Computed values

Crystal  Space group  System  Functional  Remark  Result
BaGaMg14  Amm2  Sn at the Mg position (SnMg) (site 2 of 7), 7.14% Sn-doped  GGA-PBEsol  -  DOS within ~0.4 eV of EF 0.480 states/eV per atom
rock-salt ILi  -  -  GGA-PBE  doubtful  highest Γ-point phonon frequency of the simulation cell 130.6 cm⁻¹
ordered PdPtGe0.5Si1.5  Pm  -  LDA  doubtful: it includes the strain energy of another functional's geometry  mixing enthalpy with respect to Pm Pt4GeSi3 and Pm Pd4GeSi3 -9.265 meV/atom
NbS4W  Pm  2D sheet, 4-layer  PBE+D3(BJ)  -  work function 5.96 eV